Computed values

compound & space group & case & method & remark & result \\
\hline
splitting of surface-bound H$_{2}$O$_{2}$ into 2 surface-bound OH fragments on molybdenum(110) with a pre-existing chlorine coverage of 8.9 atoms per nm² & - & surface cell area 1.12 nm² & r2SCAN+rVV10//rev-vdW-DF2 & the same calculation in rev-vdW-DF2 missed its lab check on clean surfaces' barriers; the barrier may be too high, as the path starts above the reactants' lowest state; the layer rearranges into a higher form than its reference, and a lower one may exist; the saddle is mainly another motion than the bond's breaking & apparent activation energy relative to the gas-phase reactant 0.63 eV \\
monoclinic HfO$_{2}$ & - & Hf vacancy neighboring W at the Hf position, charge -1, spin 1/2, about C1 symmetry, nucleus: Hf with 7 O at 2.04 to 2.24 Å, 2.22 Å from the atom with the most spin & HSE & this charge is never the stable one; the isotropic part lacks core polarization & Hf-177 isotropic HFCC -17.5 MHz; ¹⁷⁷Hf dipolar HFC A$_{dip}$ (A∥ = A$_{iso}$ + 2A_dip) -0.63 MHz \\
reaction HCl* → Cl* + H* on Ru/Si-terminated CsCl-type RuSi(110) precovered with 3.1 Cl per nm² & - & surface cell area 0.97 nm² & rev-vdW-DF2 & this method missed its lab check on clean surfaces' barriers; an adsorbed state may be short-lived & E$_{TS}$ − E$_{IS}$, with the adsorbed reactant as initial state 0.04 eV \\
gaseous Me2O & - & name: dimethyl ether & binary-encounter-Bethe (BEB) theory on G0W0 levels//ωB97X-D3(BJ) & not checked against measurements & k$_{ion}$ (Maxwellian electrons, k$_{BT}$ = 2 eV) 1.1e-16 m³/s; k$_{ion}$ (Maxwellian electrons, k$_{BT}$ = 3 eV) 1e-15 m³/s; k$_{ion}$ (Maxwellian electrons, k$_{BT}$ = 5 eV) 7.9e-15 m³/s; k$_{ion}$ (Maxwellian electrons, k$_{BT}$ = 10 eV) 4.7e-14 m³/s \\
CoSi & P2$_{1}$3 & V_Co–P complex, 6 Co and 4 Si neighbouring P, after migration of one Si from its own sublattice to that of Co & r²SCAN & - & Bader charge on P -0.41 e; P Bader volume 12.1 Å3 \\
Ca and Ti co-doped wurtzite AlN (16.7% and 16.7% of cation sites, respectively) & - & (0001) film under -1% biaxial strain, one quasirandom Al$_{32}$Ca$_{8}$Ti$_{8}$N$_{48}$ supercell, lowest of the unconstrained polarization-reversal paths found, 48 f.u. reversed & HSE06 on r2SCAN+rVV10 geometries & not checked against measurements & energy barrier for polarization reversal 53.4 meV per formula unit \\
Sn-substituted InP (F-43m, 3.12% Sn occupancy on the P site, 6.1×10²⁰ cm⁻³) & - & periodically repeated neutral impurities, r2SCAN+rVV10 lattice of the pure host & r²SCAN & not checked against measurements & ⟨Δa/a⟩ expected on full cell relaxation 0.347 %; relative change in lattice parameter per unit dopant concentration 5.67 Å3; theoretical strain-induced band-gap shift (dopant lattice strain only) -0.061 eV \\
amorphous Ga-Zn oxide (Ga:Zn = 2:1) & - & O atom (bonded to 2 Ga and 2 Zn; 3.24 Å from the defect) at interstitial H (charge -1; as a hydroxyl; nearest metals Ga at 2.4 Å, Zn at 2.5 Å, Zn at 2.7 Å, Ga at 3.2 Å and Ga at 3.2 Å) & r²SCAN & such values missed their lab check; a learned potential made the glass; metals trap two of the electrons & ¹⁷O quadrupole coupling constant (C_Q) 2.04 MHz; quadrupolar asymmetry 0.73 \\
amorphous InGaO_x (In/Ga = 1/2) & - & Ga atom (bonded to 4 O; 2.52 Å from the defect) at an O vacancy holding two H (charge +2; as one H on metal and a hydroxyl; the missing O was bonded to 2 Ga; nearest metals Ga at 1.8 Å, Ga at 2.0 Å, Ga at 2.7 Å, In at 3.3 Å and In at 3.5 Å) & r²SCAN & not checked against measurements; a learned potential made the glass; without the cell's charged background, about 0.2 eV higher per unit of positive charge; with the core hole its sign may differ & initial-state Ga 1s core-level binding energy shift relative to the Ga average in the defect-free film -0.02 eV; initial-state Ga 1s core-level binding energy shift relative to the same atom in the defect-free structure 0.16 eV \\
3C-SiC & F$\bar{4}$3m & interstitial Ni atom, q = +1, 1 unpaired spin, without phonon-carrier scattering & PBEsol (partly with r2SCAN force constants) + T-matrix and Boltzmann transport & the same calculation in r2SCAN missed its lab check on dopants that give free carriers; the defect's scattering is probably a little low; leaves out scattering by the defect's spin or reorientation; may not be converged in the phonon mesh; rough, as it's largely extrapolated to long waves; sensitive to a small gap between the defect's levels & phononic thermal conductivity at 300 K with 1 × 10²¹ defects per cubic centimetre 68.6 W/m·K \\
clean (111) surface of palladium & - & C atom (in C2H5; bonded to 2 H and C, and to Pd of the surface; one of 2 alike) of reacted AlEt3 (split into C2H5Al (on Pd) and 2 × C2H5 (on Pd)), θ = 0.95 nm⁻² & r2SCAN on r2SCAN+rVV10 geometries & other products may be lower & ground-state q$_{Bader}$(C) -0.11 e; Bader atomic charge q(C) in the core-hole final state, hole charge counted -1.04 e; adsorbate Bader electron gain in the core-hole state (overstates charge transfer) 0.84 \\
Ge-H oxidation of GeH(GeH$_{3}$)$_{2}$-H (Ge cluster model) by Cl$_{2}$(aq) & - & oxidation in a single elementary step, 1 molar etchant, 3 more waters included explicitly & ωB97M-V/C-PCM//B3LYP-D4 & this method missed its lab check; rough, as its top isn't a saddle; ωB97M-V's barriers for Ge and SiGe are far above those from measured etch rates & Gibbs free energy of activation ΔG‡ at 25 °C for the greatest climb from the reactants or any previously reached minimum 44.1 kJ/mol; log10 of the Eyring rate constant per bond (s⁻¹) at 25 °C and 1 M etchant 5.1 \\
splitting of the Ge-Ge bond by aqueous F⁻ in the GeH$_{2}$(GeH$_{3}$)-GeH$_{3}$ cluster representing germanium & - & extra explicit H2O: 2, etchant: 1 mol/L, pathway: direct, no adduct & r2SCAN-D4/SMD//B3LYP-D4 & this method missed its lab check; no saddle was found, so a constrained structure stands in for it; in ωB97M-V/SMD it lies below a neighboring minimum, so is no barrier from that side & G$_{rel}$ of the first TS (Ge-F forming, Ge-Ge breaking) at 25 °C, referenced to the free reactants 123.8 kJ/mol \\
α-quartz SiO$_{2}$(10$\bar{1}$0), vicinal silanol density 7.6 nm⁻² & - & band of the umbrella of CH3 bonded to Si (3 modes per cell) at the reacting site after the step O-H* + SiMe3(NMe2) → O-SiMe3* + HNMe2, cell area 1.3 nm² & r2SCAN+rVV10 & such values missed their lab check in r2SCAN+rVV10; the product may have lower forms & ν̃_harm of the band's lowest-wavenumber component 1267 cm⁻¹; harmonic vibrational frequency of the band's highest mode 1278 cm⁻¹; harmonic vibrational wavenumber for light polarised along the surface normal 1276 cm⁻¹; harmonic wavenumber for an electric field parallel to the surface 1269 cm⁻¹ \\
interstitial H in amorphous In-Y oxide (In:Y = 5:1) & - & - & r²SCAN & a learned potential made the glass; not checked against measurements; the RPA puts such levels lower in energy & standard deviation over sites of the (+1/-1) transition level (only hydride configurations counted for charge -1) 0.24 eV \\
Ta4N3 & I4/mmm & W migration by the interstitial mechanism, vacancy-ordered rock-salt structure & r²SCAN & - & Bader charge on W at the saddle point -0.05 e; local magnetic moment on W in the transition state 0 μB; relaxation volume at the saddle point 25.8 Å3; shortest W–N separation in the transition-state geometry 2.20 Å; shortest W–Ta separation in the transition-state geometry 2.36 Å \\
Ge & - & Mo on a lattice site, at the measured lattice, charge 0, spin 1, about Td symmetry, nucleus: Ge with 3 Ge at 2.45 Å and 1 Mo at 2.49 Å, 2.49 Å from the atom with the most spin, mean of 4 alike & r2SCAN on HSE06 geometries & the isotropic part lacks core polarization & ⁷³Ge isotropic HF parameter a 14.1 MHz; b(⁷³Ge) (hyperfine tensor with A∥ = a + 2b) 0.89 MHz \\
chlorinated α-Al2O3(0001), with 5.1 terminal Cl and 5.1 bridging OH per nm² & - & reaction O-H* + ZrCl4 → O-ZrCl3* + HCl (first ligand exchange), 1.37 nm² cell & HSE06-D3(BJ)//r2SCAN+rVV10 & - & theoretical thin-slab E$_{g}$ including surface states prior to reaction 6.88 eV; pre-reaction HOMO level of the slab relative to E$_{vac}$ -9.46 eV; lowest unoccupied orbital energy of the unreacted slab on the vacuum scale -2.58 eV; theoretical thin-slab band gap including surface states after the reaction and removal of any gaseous product 4.40 eV; E$_{HOMO}$ (slab, vs. vacuum, after reaction, any gas product removed) -8.53 eV; lowest unoccupied energy level of the product slab with respect to vacuum, without any gaseous by-product -4.13 eV \\
the gas-phase protolysis WOCl2I2 + HI → WOClI3 + HCl & - & - & ωB97X-D3(BJ) & - & entropy change of the reaction at 298 K and 1 bar 3.1 J/(mol K); ZPE correction to ΔH$_{rxn}$ 1.7 kJ/mol \\
amorphous InGaO_x (In/Ga = 1/5) & - & Ga atom (neighbours O at 1.90, 1.91, 1.97, 2.00 and 2.03 Å; H at 2.02 Å; nearest metal Ga at 2.81 Å; 1.86 Å from the defect) at an O vacancy holding one H (charge 0; as H on metal; the missing O was bonded to 3 Ga; nearest metals Ga at 1.9 Å, Ga at 1.9 Å, Ga at 2.5 Å, Ga at 3.3 Å and Ga at 3.5 Å) & LAK on r2SCAN geometries & a learned potential made the glass; this form is never the stable one in HSE06 & l = 0 component of the spin population in the atom's PAW augmentation sphere 0.004 electrons; n$_{p}$↑ − n$_{p}$↓ within the atomic PAW sphere 0.004 electrons; n$_{d}$↑ − n$_{d}$↓ in the atom's PAW sphere 0.002 electrons \\
a-SiOCN containing 11 at.% H (Si$_{40}$O$_{40}$N$_{18}$C$_{10}$H$_{14}$ cell) & - & reaction Si-N + HBr → Si-Br + H-N of one molecule with one Si-N bond, one representative 1.78 Å bond forming Si–N–Si angles of 109° and 126°, with 1 O, 2 N and 1 C ligands on the attacked Si and 3 Si on the leaving N & r2SCAN+rVV10 & this method missed its lab check on reaction energies; the glass is a bond-switching model; the attacked bond doesn't fully break & reaction energy ΔE referenced to the isolated molecule and the bare glass, negative if favorable 0.70 eV \\
c-In$_{2}$O$_{3}$ & - & Ti at the In position neighboring C at the O position, charge +2, spin 1/2, on the In site with 6 O at a mean 2.19 Å, about C1 symmetry, nucleus: In with 5 O at 2.12 to 2.16 Å, 3.46 Å from the atom with the most spin & r2SCAN on HSE06 geometries & the isotropic part lacks core polarization & Fermi contact hyperfine parameter a of ¹¹⁵In 52.8 MHz; axial component of the ¹¹⁵In hyperfine tensor, (A∥ − a$_{iso}$)/2 3.26 MHz \\
rutile SnO2 & P42/mnm & Tc on Sn's site, charge 0, spin 3/2, about D2h symmetry, nucleus: Tc with 6 O at 2.02 to 2.03 Å, part of the defect and with the most spin & PBEsol on HSE06 geometries & - & net spin within the atom's Voronoi cell 2.257 electrons \\
AlN & - & N vacancy neighboring Ge at the Al position, charge +1, spin 1/2, about Cs symmetry, nucleus: N with 4 Al at 1.86 to 1.90 Å, 4.77 Å from the atom with the most spin, mean of 2 alike & r2SCAN on HSE06 geometries & - & ¹⁴N NQCC 0.15 MHz; net spin within the atom's Voronoi cell 0.046 electrons \\